DFT results

Hf0.5Zr0.5O2 (polar orthorhombic Pca2₁) doped with Co on 3.12% of the cation sublattice and charge-balanced by vacancies on 1.56% of O sites, unstressed, one Zr16Hf15CoO63 SQS, uniform polarization inversion, polar → tetragonal → reversed polar | r2SCAN (remark: the same calculation in r2SCAN+rVV10 missed its lab check; real films switch at far lower fields) | intrinsic coercive field from the path's steepest slope (forward) 11.3 MV/cm | intrinsic coercive field from the path's steepest slope (backward) 10.3 MV/cm
charge-compensated Ga/Sc co-doped polar orthorhombic ZrO2 (Pca2_1) with Ga on 3.12% and Sc on 3.12% of cation sites and vacancies on 1.56% of O sites, stress-free cell, one SQS of composition Zr30GaScO63, uniform +P to -P reversal, polar ↔ spacer layers | r²SCAN+rVV10 (remark: this method missed its lab check; real films switch at far lower fields) | intrinsic coercive field from the path's steepest slope (forward) 6.8 MV/cm | intrinsic coercive field from the path's steepest slope (backward) 5.5 MV/cm
Zr-doped o-HfO2 (Pca2₁) at 50% of the cation sites, with the dopants layered in successive adjacent cation planes perpendicular to b, uniform P → −P switching, O through the cation planes via Pbcm, unstressed Hf16Zr16O64 cell | r2SCAN (remark: the same calculation in r2SCAN+rVV10 missed its lab check; real films switch at far lower fields) | intrinsic coercive field from the path's steepest slope (forward) 16.6 MV/cm | intrinsic coercive field from the path's steepest slope (backward) 16.6 MV/cm
Hf0.5Zr0.5O2 (polar orthorhombic Pca2₁) doped with Ca on 3.12% of the cation sublattice and charge-balanced by vacancies on 1.56% of O sites, (111) thin film, in-plane biaxial strain +1%, one Zr16Hf15CaO63 quasirandom supercell, homogeneous ferroelectric switching along the polar/spacer layer-exchange path | LDA (remark: the same calculation in r2SCAN+rVV10 missed its lab check; real films switch at far lower fields) | intrinsic coercive field from the path's steepest slope (forward) 9.0 MV/cm | intrinsic coercive field from the path's steepest slope (backward) 9.4 MV/cm
Ti-substituted Pca2₁ HfO2, 12.5% of cation sites, stress-free cell, one SQS of composition Hf28Ti4O64, uniform +P to -P reversal, polar ↔ spacer layers | PBEsol (remark: the same calculation in r2SCAN+rVV10 missed its lab check; real films switch at far lower fields) | intrinsic coercive field from the path's steepest slope (forward) 11.7 MV/cm | intrinsic coercive field from the path's steepest slope (backward) 12.8 MV/cm
Hf0.5Zr0.5O2 (polar orthorhombic Pca2₁) doped with Sr on 6.25% of the cation sublattice and charge-balanced by vacancies on 3.12% of O sites, 0 GPa, one Hf15Zr15Sr2O62 quasirandom supercell, spatially uniform +P to −P switching, cross-plane oxygen motion through Pbcm | r2SCAN (remark: the same calculation in r2SCAN+rVV10 missed its lab check; real films switch at far lower fields) | intrinsic coercive field from the path's steepest slope (forward) 17.6 MV/cm | intrinsic coercive field from the path's steepest slope (backward) 17.7 MV/cm
polar orthorhombic (Pca21) ZrO2 with Te on 6.25% of the cation sites, stress-free, one quasi-random Zr30Te2O64 cell, uniform polarization reversal through the tetragonal structure | r²SCAN+rVV10 (remark: this method missed its lab check; real films switch at far lower fields) | intrinsic coercive field from the path's steepest slope (forward) 16.9 MV/cm | intrinsic coercive field from the path's steepest slope (backward) 17.7 MV/cm
Ce-substituted Pca2₁ ZrO2, 6.25% of cation sites, Zr30Ce2O64 SQS (one configuration), (111) film strained biaxially by -1%, collective polarization reversal, o-t-o path | r2SCAN (remark: the same calculation in r2SCAN+rVV10 missed its lab check; real films switch at far lower fields) | intrinsic coercive field from the path's steepest slope (forward) 7.6 MV/cm | intrinsic coercive field from the path's steepest slope (backward) 7.8 MV/cm
Sc-substituted wurtzite AlN (33.3% cation-site substitution), fully relaxed, one Al32Sc16N48 SQS, uniform switching through the layered hexagonal (P6_3/mmc) structure | LDA (remark: the same calculation in r2SCAN+rVV10 missed its lab check; real films switch at far lower fields) | intrinsic coercive field from the path's steepest slope (forward) 8.3 MV/cm | intrinsic coercive field from the path's steepest slope (backward) 8.2 MV/cm
polar orthorhombic (Pca21) Hf0.5Zr0.5O2 with Ga on 3.12% of the cation sites and Ta on 3.12% of the cation sites, stress-free, one quasi-random Hf15Zr15GaTaO64 cell, uniform polarization reversal with the polar and spacer layers swapping roles | LDA (remark: the same calculation in r2SCAN+rVV10 missed its lab check; another path to the same state is lower; real films switch at far lower fields) | intrinsic coercive field from the path's steepest slope (forward) 18.5 MV/cm | intrinsic coercive field from the path's steepest slope (backward) 18.7 MV/cm
HfO2 (polar orthorhombic Pca2₁) doped with Ba on 3.12% of the cation sublattice and charge-balanced by vacancies on 1.56% of O sites, film orientation (001), biaxial strain 0%, one Hf31BaO63 SQS, switching path: uniform, via Pbcm, oxygen through the cation planes | r²SCAN+rVV10 (remark: this method missed its lab check; real films switch at far lower fields) | intrinsic coercive field from the path's steepest slope (forward) 20.0 MV/cm | intrinsic coercive field from the path's steepest slope (backward) 18.4 MV/cm
orthorhombic Pca2_1 HfO2 doped with Si on 3.12% of the cation sites, with uncompensated vacancies on 3.12% of the O sites, 0 GPa, one Hf31SiO62 quasirandom supercell, spatially uniform +P to −P switching, cross-plane oxygen motion through Pbcm | r2SCAN (remark: the same calculation in r2SCAN+rVV10 missed its lab check; real films switch at far lower fields) | intrinsic coercive field from the path's steepest slope (forward) 19.1 MV/cm | intrinsic coercive field from the path's steepest slope (backward) 17.3 MV/cm
wurtzite AlN alloyed with Sc at 50% of cation sites, where Sc-containing and Sc-free basal cation planes alternate, free of stress, Al24Sc24N48 per cell, coherent 180° polarization switching through the hexagonal layered form | PBEsol (remark: the same calculation in r2SCAN+rVV10 missed its lab check; real films switch at far lower fields) | intrinsic coercive field from the path's steepest slope (forward) 8.1 MV/cm | intrinsic coercive field from the path's steepest slope (backward) 8.1 MV/cm
polar orthorhombic (Pca21) ZrO2 with In on 12.5% of the cation sites and Ta on 12.5% of the cation sites, stress-free, one quasi-random Zr24In4Ta4O64 cell, uniform polarization reversal through the tetragonal structure | r2SCAN (remark: the same calculation in r2SCAN+rVV10 missed its lab check; real films switch at far lower fields) | intrinsic coercive field from the path's steepest slope (forward) 16.3 MV/cm | intrinsic coercive field from the path's steepest slope (backward) 16.4 MV/cm
ZrO2 (polar orthorhombic Pca2₁) doped with Pb on 3.12% of the cation sublattice and charge-balanced by vacancies on 1.56% of O sites, 0 GPa, one Zr31PbO63 quasirandom supercell, spatially uniform +P to −P switching, cross-plane oxygen motion through Pbcm | r²SCAN+rVV10 (remark: this method missed its lab check; real films switch at far lower fields) | intrinsic coercive field from the path's steepest slope (forward) 13.2 MV/cm | intrinsic coercive field from the path's steepest slope (backward) 13.2 MV/cm
La-substituted wurtzite GaN (8.33% cation-site substitution), biaxially strained (-1%) (0001) film, single Ga44La4N48 SQS, coherent polarization reversal through the layered hexagonal phase | r²SCAN+rVV10 (remark: this method missed its lab check; real films switch at far lower fields) | intrinsic coercive field from the path's steepest slope (forward) 45.8 MV/cm | intrinsic coercive field from the path's steepest slope (backward) 44.3 MV/cm
polar Pca2₁ phase of HfO2 with 12.5 cat.% Lu and 12.5 cat.% Ta, stress-free cell, one SQS of composition Hf24Lu4Ta4O64, uniform +P to -P reversal, polar ↔ spacer layers | r²SCAN+rVV10 (remark: this method missed its lab check; another path to the same state is lower; real films switch at far lower fields) | intrinsic coercive field from the path's steepest slope (forward) 14.1 MV/cm | intrinsic coercive field from the path's steepest slope (backward) 13.9 MV/cm
polar Pca2₁ phase of ZrO2 with 6.25 cat.% Y and 6.25 cat.% Nb, stress-free cell, one SQS of composition Zr28Y2Nb2O64, uniform +P to -P reversal, polar ↔ spacer layers | r2SCAN (remark: the same calculation in r2SCAN+rVV10 missed its lab check; real films switch at far lower fields) | intrinsic coercive field from the path's steepest slope (forward) 7.7 MV/cm | intrinsic coercive field from the path's steepest slope (backward) 8.9 MV/cm
La-substituted wurtzite Al0.75Sc0.25N (12.5% cation-site substitution), fully relaxed, one Al30Sc12La6N48 SQS, uniform switching through the layered hexagonal (P6_3/mmc) structure | PBEsol (remark: the same calculation in r2SCAN+rVV10 missed its lab check; real films switch at far lower fields) | intrinsic coercive field from the path's steepest slope (forward) 17.2 MV/cm | intrinsic coercive field from the path's steepest slope (backward) 21.4 MV/cm
Ga,F-codoped polar orthorhombic ZrO2 (Pca2₁) with Ga on 3.12% of cation sites and F on 1.56% of anion sites, 0 GPa, one Zr31GaO63F quasirandom supercell, spatially uniform +P to −P switching, cross-plane oxygen motion through Pbcm | PBEsol (remark: the same calculation in r2SCAN+rVV10 missed its lab check; real films switch at far lower fields) | intrinsic coercive field from the path's steepest slope (forward) 13.0 MV/cm | intrinsic coercive field from the path's steepest slope (backward) 13.0 MV/cm
polar orthorhombic (Pca21) ZrO2 with Zn on 3.12% of the cation sites and compensating vacancies on 1.56% of the O sites, stress-free, one quasi-random Zr31ZnO63 cell, uniform polarization reversal through the tetragonal structure | LDA (remark: the same calculation in r2SCAN+rVV10 missed its lab check; real films switch at far lower fields) | intrinsic coercive field from the path's steepest slope (forward) 7.9 MV/cm | intrinsic coercive field from the path's steepest slope (backward) 7.5 MV/cm
Hf0.5Zr0.5O2 (polar orthorhombic Pca2₁) doped with Gd on 6.25% of the cation sublattice and charge-balanced by vacancies on 1.56% of O sites, Hf15Zr15Gd2O63 SQS (one configuration), (111) film strained biaxially by +2%, collective polarization reversal, o-t-o path | r2SCAN (remark: the same calculation in r2SCAN+rVV10 missed its lab check; the tetragonal structure is distorted; real films switch at far lower fields) | intrinsic coercive field from the path's steepest slope (forward) 12.5 MV/cm | intrinsic coercive field from the path's steepest slope (backward) 5.8 MV/cm
Ti-substituted Pca2₁ Hf0.5Zr0.5O2, 6.25% of cation sites, Hf15Zr15Ti2O64 SQS (one configuration), (111) film strained biaxially by -3%, collective polarization reversal, o-t-o path | r2SCAN (remark: the same calculation in r2SCAN+rVV10 missed its lab check; real films switch at far lower fields) | intrinsic coercive field from the path's steepest slope (forward) 10.6 MV/cm | intrinsic coercive field from the path's steepest slope (backward) 10.5 MV/cm
polar orthorhombic (Pca21) Hf0.5Zr0.5O2, (111) film at -3% biaxial strain, one quasi-random Hf16Zr16O64 cell, uniform polarization reversal with the polar and spacer layers swapping roles | r²SCAN+rVV10 (remark: this method missed its lab check; real films switch at far lower fields) | intrinsic coercive field from the path's steepest slope (forward) 10.4 MV/cm | intrinsic coercive field from the path's steepest slope (backward) 10.9 MV/cm
orthorhombic Pca2_1 Hf0.5Zr0.5O2 doped with Sn on 6.25% of the cation sites, with uncompensated vacancies on 3.12% of the O sites, 0 GPa, one Hf15Zr15Sn2O62 quasirandom supercell, spatially uniform +P to −P switching, cross-plane oxygen motion through Pbcm | r2SCAN (remark: the same calculation in r2SCAN+rVV10 missed its lab check; real films switch at far lower fields) | intrinsic coercive field from the path's steepest slope (forward) 14.8 MV/cm | intrinsic coercive field from the path's steepest slope (backward) 14.7 MV/cm
HfO2 (polar orthorhombic Pca2₁) doped with In on 12.5% of the cation sublattice and charge-balanced by vacancies on 3.12% of O sites, stress-free cell, one SQS of composition Hf28In4O62, uniform +P to -P reversal, polar ↔ spacer layers | PBEsol (remark: the same calculation in r2SCAN+rVV10 missed its lab check; real films switch at far lower fields) | intrinsic coercive field from the path's steepest slope (forward) 11.7 MV/cm | intrinsic coercive field from the path's steepest slope (backward) 14.7 MV/cm
wurtzite Al0.75Sc0.25N co-doped with Mg on 2.08% of cation sites and O on 2.08% of anion sites, fully relaxed, one Al35Sc12MgN47O SQS, uniform switching through the layered hexagonal (P6_3/mmc) structure | r²SCAN+rVV10 (remark: this method missed its lab check; real films switch at far lower fields) | intrinsic coercive field from the path's steepest slope (forward) 17.0 MV/cm | intrinsic coercive field from the path's steepest slope (backward) 16.6 MV/cm
wurtzite GaN with Lu on 16.7% of the cation sites, (0001) film at +3% biaxial strain, one quasi-random Ga40Lu8N48 cell, uniform polarization reversal through the layered hexagonal structure | LDA (remark: the same calculation in r2SCAN+rVV10 missed its lab check; real films switch at far lower fields) | intrinsic coercive field from the path's steepest slope (forward) 26.2 MV/cm | intrinsic coercive field from the path's steepest slope (backward) 26.3 MV/cm
polar orthorhombic (Pca21) HfO2 with Ce on 12.5% of the cation sites, with the dopants filling adjacent cation planes in turn, normal to the polar phase's b axis, stress-free, Hf28Ce4O64 cell, uniform polarization reversal through the tetragonal structure | PBEsol (remark: the same calculation in r2SCAN+rVV10 missed its lab check; real films switch at far lower fields) | intrinsic coercive field from the path's steepest slope (forward) 13.5 MV/cm | intrinsic coercive field from the path's steepest slope (backward) 13.5 MV/cm
Si-substituted Pca2₁ Hf0.5Zr0.5O2, 6.25% of cation sites, (111) thin film, in-plane biaxial strain 0%, one Hf15Zr15Si2O64 quasirandom supercell, homogeneous ferroelectric switching along the polar/spacer layer-exchange path | r²SCAN+rVV10 (remark: this method missed its lab check; another path to the same state is lower; real films switch at far lower fields) | intrinsic coercive field from the path's steepest slope (forward) 8.2 MV/cm | intrinsic coercive field from the path's steepest slope (backward) 9.5 MV/cm
polar Pca2₁ phase of HfO2 with 12.5 cat.% Ga and 12.5 cat.% Nb, stress-free cell, one SQS of composition Hf24Ga4Nb4O64, uniform +P to -P reversal, polar ↔ spacer layers | PBEsol (remark: the same calculation in r2SCAN+rVV10 missed its lab check; real films switch at far lower fields) | intrinsic coercive field from the path's steepest slope (forward) 10.8 MV/cm | intrinsic coercive field from the path's steepest slope (backward) 7.3 MV/cm
polar Pca2₁ phase of ZrO2 with 6.25 cat.% Y and 6.25 cat.% Ta, film orientation (001), biaxial strain +2%, one Zr28Y2Ta2O64 SQS, switching path: uniform, via Pbcm, oxygen through the cation planes | r²SCAN+rVV10 (remark: this method missed its lab check; real films switch at far lower fields) | intrinsic coercive field from the path's steepest slope (forward) 13.6 MV/cm | intrinsic coercive field from the path's steepest slope (backward) 13.7 MV/cm